First-principles data

At the r²SCAN level, the coincidence interface of C54 TiSi2(001) with two sheets of graphene (matched at 1:4 surface cells, rotated by 0.1°, graphene strained by -2.8% and -3.4%, with a the shortest axis and c the longest) (remark: not checked against measurements; an idealized interface; the partner is strained, as a thick film wouldn't be; a lower structure may exist) shows a work of separation on the TiSi₂ side of the interface, with the TiSi₂ interfacial layer left behind of 3.36 J/m^2.